Task: estimate the r2SCAN+rVV10 result for a shorted capacitor of wurtzite Ga0.67Sc0.33N (0001) between N-ended NbN(111) electrodes (8 cation planes thick, ordered alloy with zigzag chains of the rarer cation, rock-salt NbN strained to fit the film, abrupt single-domain model, at the interface that the polarization points away from) (remark: not checked against measurements; the electrode is strained by up to 6.2%; an electrode reconstructed).
Answer: areal density of contacts from the film's Sc to the electrode's Nb 7.0 per nm², shortest length of contacts from the film's Sc to the electrode's Nb 3.22 Å, mean length of contacts from the film's Sc to the electrode's Nb 3.22 Å, areal density of contacts from the film's Ga to the electrode's Nb 14.1 per nm², shortest length of contacts from the film's Ga to the electrode's Nb 3.30 Å and mean length of contacts from the film's Ga to the electrode's Nb 3.33 Å